Relaxed structures from a DFT study of interstitial Au at the 90° Shockley partial in Si (Fd-3m)

They can include metastable forms and reference structures, such as a clean host or a free molecule. Learned potentials proposed many of the starting structures, and made any amorphous part.

The defect in the dipole's cell (AuSi576, charge +1), relaxed in r2SCAN:
577
Lattice="18.8602 -18.9094 0.0129 21.0645 18.9094 -0.0214 0 0 15.3992" pbc="T T T"
Si 19.643 -16.149 0.018
Si 21.83 -15.347 0.019
Si 15.072 -12.997 0.016
Si 21.739 -12.99 0.014
Si 17.294 -12.203 0.017
Si 23.924 -12.16 0.012
Si 10.548 -9.861 0.017
Si 17.262 -9.839 0.013
Si 23.9 -9.819 0.009
Si 19.488 -9.055 0.012
Si 19.516 -6.696 0.012
Si 26.13 -6.698 0.002
Si 8.261 -5.882 0.01
Si 15.071 -5.898 0.006
Si 21.744 -5.911 0.008
Si 28.343 -5.932 0.025
Si 21.841 -3.554 0.008
Si 15.169 -3.532 0.005
Si 3.683 -2.755 0.019
Si 17.443 -2.759 0.006
Si 24.078 -2.784 0.002
Si 17.737 -0.409 0.014
Si 1.086 0.398 0.027
Si 19.976 0.399 -0.003
Si 20.253 2.748 0.011
Si 34.024 2.698 0.028
Si 7.339 2.791 0.002
Si 13.742 2.892 0.017
Si 36.231 3.549 0.005
Si 15.951 3.602 0.009
Si 22.499 3.552 0.015
Si 16.015 5.936 0.01
Si 22.611 5.909 0.009
Si 29.349 5.868 0.014
Si 31.611 6.644 0.002
Si 18.224 6.71 0.005
Si 24.853 6.689 0.016
Si 11.645 9.059 -0.01
Si 18.249 9.056 0.004
Si 24.89 9.055 0.007
Si 13.852 9.816 0.023
Si 27.126 9.833 0.016
Si 20.455 9.851 -0.001
Si 20.424 12.206 -0.005
Si 27.104 12.209 0.002
Si 16.025 12.935 -0.014
Si 22.632 12.998 -0.005
Si 22.54 15.356 -0.009
Si 18.114 16.131 -0.013
Si 28.402 -3.584 0.052
Si 30.613 -2.863 0.14
Si 3.351 -0.396 0.079
Si 7.631 0.428 0.071
Si 26.546 0.455 0.139
Si 26.916 2.806 0.058
Si 29.33 3.465 0.094
Si 13.834 12.147 0.054
Si 13.348 0.61 0.264
Si 31.138 -0.618 0.637
Si 11.134 0.615 1.255
Si 33.344 -0.609 1.657
Si 11.721 -3.424 1.806
Si 10.577 2.866 1.76
Si 16.329 -16.146 1.943
Si 18.528 -15.343 1.944
Si 18.424 -12.988 1.939
Si 25.024 -12.959 1.923
Si 13.899 -12.254 1.939
Si 20.632 -12.198 1.937
Si 13.894 -9.862 1.931
Si 20.598 -9.842 1.934
Si 27.188 -9.82 1.907
Si 16.134 -9.063 1.94
Si 29.406 -9.099 1.925
Si 9.433 -9.037 1.946
Si 22.807 -9.043 1.935
Si 29.405 -6.779 1.933
Si 16.167 -6.687 1.942
Si 22.833 -6.694 1.934
Si 9.437 -6.633 1.931
Si 18.415 -5.91 1.939
Si 25.05 -5.914 1.928
Si 11.689 -5.823 1.87
Si 25.135 -3.562 1.937
Si 4.837 -3.532 1.948
Si 18.517 -3.546 1.942
Si 33.755 -2.899 1.922
Si 20.769 -2.754 1.934
Si 14.058 -2.703 1.909
Si 21.03 -0.401 1.924
Si 23.297 0.401 1.892
Si 37.722 0.404 1.912
Si 4.076 2.761 1.934
Si 16.964 2.752 1.938
Si 23.597 2.754 1.938
Si 32.743 3.389 1.941
Si 19.188 3.547 1.938
Si 6.227 3.608 1.905
Si 12.71 3.728 1.922
Si 32.721 5.803 1.926
Si 19.294 5.902 1.931
Si 12.734 6.035 1.931
Si 14.95 6.733 1.935
Si 21.516 6.702 1.933
Si 8.342 6.767 1.862
Si 28.268 9.041 1.94
Si 14.957 9.059 1.943
Si 21.554 9.062 1.928
Si 17.154 9.844 1.928
Si 23.777 9.854 1.93
Si 17.122 12.187 1.925
Si 23.756 12.217 1.924
Si 19.313 12.987 1.921
Si 25.98 13.012 1.927
Si 19.219 15.337 1.912
Si 21.402 16.144 1.914
Si 21.091 18.503 1.924
Si 31.599 -6.02 2.013
Si 27.349 -2.792 1.971
Si 7.06 -2.704 1.956
Si 14.529 -0.375 2.01
Si 27.585 -0.434 1.996
Si 4.481 0.415 2
Si 16.746 0.398 1.962
Si 25.866 3.564 2.02
Si 25.971 5.923 1.956
Si 28.245 6.64 1.972
Si 31.585 -3.696 2.075
Si 6.794 -0.338 2.107
Si 30.396 2.65 2.056
Si 29.809 0.337 2.312
Si 11.234 -0.343 3.463
Si 34.268 0.337 3.666
Si 9.467 3.682 3.695
Si 26.09 -9.072 3.839
Si 12.778 -9.03 3.848
Si 12.794 -6.631 3.826
Si 10.661 -2.649 3.754
Si 24.283 -0.408 3.843
Si 36.578 -0.419 3.777
Si 1.108 0.406 3.845
Si 33.996 2.702 3.834
Si 13.683 2.78 3.828
Si 36.217 3.533 3.837
Si 9.449 6.007 3.764
Si 18.239 9.036 3.849
Si 20.417 12.195 3.846
Si 27.148 12.259 3.847
Si 22.622 12.989 3.846
Si 22.524 15.344 3.839
Si 18.115 16.144 3.833
Si 19.649 -16.145 3.869
Si 21.834 -15.341 3.87
Si 15.067 -13.01 3.859
Si 21.735 -12.991 3.863
Si 17.29 -12.213 3.862
Si 23.927 -12.195 3.858
Si 10.549 -9.867 3.865
Si 23.891 -9.852 3.856
Si 17.264 -9.849 3.86
Si 19.489 -9.061 3.859
Si 19.521 -6.702 3.858
Si 26.094 -6.745 3.852
Si 28.31 -6.046 3.854
Si 15.056 -5.871 3.865
Si 21.745 -5.907 3.858
Si 8.325 -5.8 3.865
Si 28.334 -3.739 3.87
Si 21.846 -3.552 3.857
Si 34.825 -3.614 3.873
Si 15.128 -3.494 3.871
Si 8.313 -3.386 3.854
Si 3.659 -2.764 3.863
Si 24.071 -2.762 3.857
Si 17.421 -2.745 3.869
Si 3.339 -0.404 3.87
Si 17.716 -0.396 3.925
Si 13.43 0.423 3.902
Si 19.984 0.398 3.882
Si 26.493 0.382 3.862
Si 20.259 2.75 3.863
Si 26.985 2.709 3.92
Si 7.294 2.893 3.857
Si 15.9 3.548 3.858
Si 22.504 3.55 3.863
Si 29.357 5.829 3.922
Si 15.993 5.898 3.857
Si 22.62 5.914 3.856
Si 31.61 6.638 3.859
Si 18.206 6.686 3.854
Si 24.858 6.718 3.872
Si 11.642 6.77 3.852
Si 11.64 9.089 3.857
Si 24.903 9.085 3.859
Si 13.859 9.809 3.873
Si 20.445 9.84 3.853
Si 27.149 9.867 3.859
Si 13.847 12.131 3.901
Si 16.023 12.953 3.857
Si 30.47 -2.879 4.008
Si 29.323 3.431 3.996
Si 7.704 0.603 4.123
Si 29.917 -0.628 4.519
Si 9.907 0.606 5.124
Si 27.714 -0.62 5.554
Si 10.444 2.85 5.628
Si 11.711 -3.434 5.74
Si 33.434 -0.433 5.696
Si 37.702 0.395 5.7
Si 8.356 6.746 5.714
Si 21.107 18.511 5.74
Si 16.305 -16.156 5.787
Si 18.511 -15.356 5.792
Si 18.414 -12.997 5.79
Si 25.023 -12.945 5.796
Si 13.944 -12.205 5.784
Si 20.623 -12.208 5.789
Si 20.588 -9.853 5.787
Si 13.917 -9.83 5.771
Si 27.195 -9.831 5.76
Si 22.796 -9.061 5.781
Si 29.401 -9.07 5.793
Si 9.431 -9.044 5.791
Si 16.152 -9.048 5.782
Si 16.182 -6.681 5.779
Si 22.818 -6.715 5.783
Si 29.401 -6.749 5.8
Si 9.435 -6.643 5.787
Si 31.607 -6.012 5.832
Si 18.426 -5.907 5.783
Si 25.029 -5.946 5.777
Si 11.683 -5.831 5.764
Si 25.092 -3.61 5.783
Si 4.821 -3.548 5.78
Si 18.531 -3.549 5.782
Si 27.303 -2.902 5.776
Si 20.78 -2.752 5.784
Si 33.711 -2.797 5.774
Si 7.03 -2.707 5.771
Si 14.019 -2.697 5.82
Si 21.053 -0.402 5.798
Si 4.321 0.409 5.821
Si 16.585 0.405 5.85
Si 23.287 0.408 5.784
Si 16.948 2.747 5.788
Si 4.079 2.773 5.783
Si 23.593 2.757 5.79
Si 19.18 3.54 5.784
Si 25.864 3.542 5.811
Si 32.864 3.509 5.789
Si 6.236 3.63 5.801
Si 12.656 3.581 5.755
Si 12.702 5.925 5.761
Si 19.29 5.899 5.78
Si 25.968 5.908 5.792
Si 32.788 5.882 5.777
Si 14.916 6.685 5.781
Si 21.515 6.694 5.781
Si 28.225 6.674 5.812
Si 14.942 9.021 5.79
Si 21.553 9.054 5.777
Si 28.258 9.058 5.789
Si 17.146 9.813 5.773
Si 23.774 9.849 5.783
Si 17.127 12.154 5.766
Si 23.749 12.21 5.772
Si 19.31 12.987 5.768
Si 25.973 12.998 5.771
Si 19.224 15.344 5.759
Si 21.41 16.149 5.763
Si 31.588 -3.689 5.876
Si 6.528 -0.373 5.883
Si 14.263 -0.336 5.949
Si 30.641 2.679 5.892
Si 31.252 0.37 6.139
Si 9.814 -0.374 7.309
Si 26.772 0.338 7.537
Si 10.41 -2.681 7.597
Si 24.451 -0.41 7.64
Si 34.526 0.368 7.593
Si 9.463 3.674 7.588
Si 9.441 5.996 7.641
Si 19.641 -16.149 7.719
Si 21.829 -15.347 7.72
Si 15.074 -12.996 7.714
Si 21.738 -12.991 7.714
Si 17.295 -12.201 7.717
Si 23.923 -12.162 7.712
Si 10.551 -9.861 7.717
Si 17.264 -9.837 7.713
Si 23.899 -9.821 7.709
Si 12.787 -9.051 7.698
Si 19.49 -9.052 7.712
Si 26.107 -9.042 7.685
Si 12.816 -6.666 7.676
Si 19.521 -6.692 7.712
Si 26.13 -6.703 7.7
Si 8.261 -5.881 7.711
Si 15.072 -5.897 7.706
Si 21.749 -5.903 7.709
Si 28.343 -5.941 7.721
Si 28.392 -3.598 7.732
Si 34.824 -3.64 7.668
Si 8.187 -3.508 7.699
Si 15.169 -3.531 7.706
Si 21.855 -3.544 7.711
Si 3.683 -2.755 7.719
Si 17.442 -2.758 7.707
Si 24.09 -2.752 7.703
Si 17.735 -0.409 7.717
Si 36.734 -0.413 7.657
Si 1.086 0.398 7.727
Si 19.972 0.399 7.702
Si 20.254 2.748 7.711
Si 27.023 2.698 7.685
Si 34.022 2.703 7.713
Si 7.339 2.79 7.701
Si 13.74 2.893 7.718
Si 29.332 3.44 7.741
Si 22.502 3.548 7.713
Si 36.23 3.549 7.704
Si 15.948 3.603 7.709
Si 29.363 5.836 7.718
Si 16.013 5.937 7.709
Si 22.613 5.907 7.708
Si 31.611 6.647 7.698
Si 11.645 6.735 7.682
Si 18.222 6.71 7.705
Si 24.855 6.689 7.715
Si 11.645 9.056 7.688
Si 18.247 9.056 7.704
Si 24.89 9.055 7.708
Si 13.856 9.804 7.713
Si 27.126 9.835 7.714
Si 20.453 9.852 7.7
Si 13.841 12.131 7.734
Si 20.424 12.207 7.694
Si 27.104 12.21 7.701
Si 16.028 12.934 7.68
Si 22.63 13.002 7.697
Si 22.539 15.359 7.692
Si 18.116 16.132 7.68
Si 30.607 -2.871 7.833
Si 3.351 -0.396 7.779
Si 7.63 0.428 7.771
Si 13.346 0.611 7.964
Si 31.158 -0.625 8.301
Si 11.133 0.615 8.956
Si 33.344 -0.62 9.344
Si 11.72 -3.425 9.506
Si 10.576 2.866 9.461
Si 16.325 -16.147 9.642
Si 18.526 -15.344 9.645
Si 18.424 -12.988 9.639
Si 25.024 -12.96 9.623
Si 13.9 -12.253 9.637
Si 20.631 -12.197 9.637
Si 13.895 -9.861 9.63
Si 20.599 -9.842 9.634
Si 27.187 -9.824 9.606
Si 16.135 -9.062 9.64
Si 29.406 -9.105 9.624
Si 9.432 -9.039 9.643
Si 22.808 -9.042 9.635
Si 29.406 -6.787 9.627
Si 16.169 -6.686 9.642
Si 22.838 -6.692 9.632
Si 9.437 -6.635 9.631
Si 18.416 -5.908 9.639
Si 25.054 -5.91 9.625
Si 11.688 -5.824 9.57
Si 25.15 -3.558 9.626
Si 4.836 -3.532 9.648
Si 18.52 -3.545 9.642
Si 33.769 -2.907 9.61
Si 20.772 -2.752 9.632
Si 14.057 -2.703 9.609
Si 21.047 -0.4 9.617
Si 27.624 -0.425 9.558
Si 23.32 0.393 9.565
Si 37.717 0.403 9.607
Si 23.615 2.743 9.624
Si 4.076 2.761 9.634
Si 16.962 2.753 9.638
Si 32.74 3.39 9.627
Si 19.186 3.548 9.635
Si 25.905 3.502 9.627
Si 6.226 3.607 9.605
Si 12.709 3.728 9.623
Si 32.724 5.804 9.619
Si 19.293 5.902 9.63
Si 25.983 5.878 9.626
Si 12.733 6.035 9.631
Si 14.949 6.734 9.635
Si 21.515 6.702 9.63
Si 8.341 6.764 9.562
Si 28.266 9.037 9.636
Si 14.956 9.06 9.642
Si 21.553 9.061 9.627
Si 17.153 9.844 9.628
Si 23.777 9.853 9.629
Si 17.122 12.187 9.621
Si 23.755 12.217 9.624
Si 19.312 12.988 9.62
Si 25.979 13.012 9.626
Si 19.217 15.337 9.609
Si 21.401 16.145 9.614
Si 21.087 18.503 9.623
Si 31.61 -6.059 9.693
Si 31.617 -3.748 9.727
Si 27.368 -2.785 9.658
Si 7.06 -2.705 9.656
Si 14.526 -0.375 9.71
Si 4.481 0.415 9.7
Si 16.742 0.4 9.662
Si 30.394 2.655 9.715
Si 28.245 6.64 9.652
Si 6.793 -0.339 9.807
Si 29.833 0.344 9.928
Si 11.233 -0.343 11.163
Si 34.264 0.328 11.357
Si 26.519 0.388 11.436
Si 9.467 3.682 11.396
Si 26.091 -9.073 11.539
Si 12.777 -9.032 11.547
Si 26.097 -6.745 11.548
Si 12.793 -6.632 11.525
Si 28.312 -6.05 11.549
Si 24.082 -2.761 11.545
Si 10.66 -2.649 11.454
Si 24.305 -0.409 11.52
Si 36.577 -0.421 11.475
Si 1.105 0.406 11.545
Si 33.986 2.692 11.524
Si 13.683 2.781 11.529
Si 22.511 3.547 11.544
Si 36.211 3.53 11.538
Si 22.622 5.91 11.549
Si 9.449 6.007 11.464
Si 24.867 6.694 11.545
Si 18.237 9.037 11.55
Si 24.907 9.069 11.548
Si 20.415 12.195 11.546
Si 27.147 12.257 11.546
Si 22.621 12.988 11.546
Si 22.522 15.344 11.539
Si 18.116 16.142 11.532
Si 19.649 -16.145 11.569
Si 21.834 -15.341 11.57
Si 15.064 -13.014 11.558
Si 21.735 -12.991 11.562
Si 17.289 -12.215 11.562
Si 23.927 -12.195 11.558
Si 10.549 -9.869 11.564
Si 17.263 -9.85 11.559
Si 23.891 -9.852 11.555
Si 19.489 -9.061 11.559
Si 19.523 -6.702 11.557
Si 15.055 -5.872 11.564
Si 21.749 -5.906 11.556
Si 8.324 -5.802 11.564
Si 28.354 -3.742 11.556
Si 21.853 -3.551 11.553
Si 34.828 -3.62 11.568
Si 15.127 -3.495 11.57
Si 8.312 -3.387 11.554
Si 3.658 -2.765 11.564
Si 17.42 -2.745 11.566
Si 3.337 -0.405 11.57
Si 17.716 -0.396 11.621
Si 13.429 0.424 11.602
Si 19.985 0.397 11.569
Si 20.263 2.749 11.556
Si 26.982 2.711 11.587
Si 7.294 2.893 11.557
Si 15.899 3.551 11.559
Si 29.353 5.837 11.603
Si 15.992 5.902 11.559
Si 31.609 6.635 11.551
Si 18.205 6.688 11.554
Si 11.642 6.771 11.553
Si 11.639 9.09 11.559
Si 13.859 9.807 11.575
Si 20.444 9.84 11.552
Si 27.148 9.866 11.553
Si 13.848 12.127 11.602
Si 16.024 12.948 11.556
Si 30.529 -2.966 11.653
Si 29.314 3.441 11.652
Si 7.704 0.603 11.823
Si 30.059 -0.712 12.041
Si 9.907 0.607 12.824
Si 27.861 -0.693 12.983
Si 10.444 2.85 13.328
Si 11.711 -3.435 13.439
Si 33.47 -0.442 13.406
Si 23.281 0.416 13.445
Si 37.699 0.394 13.4
Si 8.357 6.748 13.414
Si 21.105 18.51 13.441
Si 16.302 -16.157 13.486
Si 18.51 -15.356 13.492
Si 18.415 -12.997 13.49
Si 25.023 -12.944 13.496
Si 13.936 -12.218 13.484
Si 20.624 -12.206 13.489
Si 13.91 -9.838 13.47
Si 20.591 -9.85 13.486
Si 27.196 -9.829 13.46
Si 16.148 -9.054 13.482
Si 22.8 -9.056 13.48
Si 29.401 -9.065 13.494
Si 9.43 -9.045 13.489
Si 16.179 -6.685 13.478
Si 22.825 -6.707 13.481
Si 29.401 -6.742 13.501
Si 9.435 -6.644 13.486
Si 31.611 -6.015 13.539
Si 18.424 -5.91 13.48
Si 25.04 -5.935 13.474
Si 11.683 -5.832 13.463
Si 18.53 -3.551 13.479
Si 25.111 -3.593 13.472
Si 4.821 -3.549 13.479
Si 27.338 -2.902 13.487
Si 20.78 -2.755 13.477
Si 33.723 -2.808 13.476
Si 7.03 -2.708 13.47
Si 14.019 -2.697 13.519
Si 21.05 -0.404 13.485
Si 4.321 0.409 13.52
Si 16.587 0.405 13.547
Si 16.951 2.747 13.486
Si 4.08 2.773 13.482
Si 23.58 2.764 13.483
Si 19.185 3.54 13.479
Si 25.848 3.545 13.483
Si 32.871 3.485 13.498
Si 6.236 3.631 13.501
Si 12.657 3.582 13.455
Si 12.702 5.926 13.462
Si 19.292 5.899 13.478
Si 25.96 5.909 13.483
Si 32.773 5.867 13.475
Si 14.915 6.69 13.484
Si 21.518 6.692 13.476
Si 28.217 6.675 13.496
Si 14.939 9.028 13.497
Si 21.554 9.052 13.474
Si 28.256 9.06 13.486
Si 17.145 9.813 13.475
Si 23.778 9.84 13.474
Si 17.125 12.155 13.469
Si 23.751 12.204 13.468
Si 19.308 12.987 13.469
Si 25.973 12.996 13.47
Si 19.221 15.343 13.462
Si 21.407 16.148 13.465
Si 31.599 -3.695 13.581
Si 6.528 -0.374 13.583
Si 14.264 -0.336 13.648
Si 30.611 2.676 13.551
Si 31.248 0.315 13.797
Au 28.653 1.018 14.463
Si 9.814 -0.374 15.009
Si 10.41 -2.681 15.296
Si 24.345 -0.441 15.331
Si 34.532 0.368 15.308
Si 9.464 3.675 15.287
Si 9.441 5.997 15.341
Si 12.786 -9.054 15.398
Si 26.108 -9.038 15.385
Si 12.815 -6.668 15.375
Si 34.819 -3.639 15.382
Si 8.187 -3.508 15.398
Si 36.739 -0.415 15.363
Si 11.646 6.737 15.382
